compound  space group  method  result
tetragonal MgCdSi₂P₄  I-4  PET-MAD-S 1.6 (machine-learned potential)  elastic stiffness c44 53.30 GPa; Poisson's ratio (Hill) 0.284; longitudinal wave velocity of the polycrystalline aggregate 6.373 km s⁻¹; aggregate shear-wave velocity V_S 3.503 km s⁻¹; θ_D^el 420.7 K
tetragonal strontium rhodium silicide SrRhSi  P4/nmm  optPBE-vdW  atomic volume 24.4 Å^3/atom